According to r2SCAN+rVV10, Sc adatom on free-standing 1H-WSe2 monolayer with a WSe_6 vacancy, one W removed with all six nearest Se (at the transition state for crossing the sheet) has a deformation energy of the sheet of 0.83 eV.
According to r2SCAN+rVV10, one V atom on suspended single-layer 1H-MoSe2 with two adjacent Se2 double vacancies, each an empty column (at the transition state for crossing the sheet) has a deformation energy of the sheet of 1.13 eV.
According to r2SCAN+rVV10, one He atom on free-standing monolayer 1H-MoS2 with a hole of one ring (three Mo and three S columns) (at the transition state for passing through) (remark: the empty sheet may be in a higher spin state) has a deformation energy of the sheet of -0.01 eV.
At the r2SCAN+rVV10 level, Re adatom on free-standing 1H-MoSe2 monolayer with a MoSe_6 vacancy, one Mo removed with all six nearest Se (at the transition state for crossing the sheet) shows a deformation energy of the sheet of 2.11 eV.